HSE06 gives monoclinic Cs2SeTe2Tl2 (C2/m) a calculated E_g (with SOC) of 0.00 eV.